Simulation summary

1. monoclinic ordered Cd0.6Zn0.4S0.2Te0.8 (Cm), -3.6% (010) biaxial strain, out-of-plane dimension fixed: HISS calculated band gap 2.31 eV
2. trigonal Al3 As1 Ga3 N5 (P3m1): HSE06 (remark: doubtful: it includes the strain energy of another functional's geometry) ΔH_f -0.73 eV atom⁻¹
3. tetragonal C1 Ga2 S1 (I-42d), (100)-plane biaxial strain: -1.2%: PBEsol+D3(BJ) volume per atom 15.4 Å^3/atom
4. trigonal C1 Y2 (P-3m1): SOGGA ΔH_f -0.28 eV atom⁻¹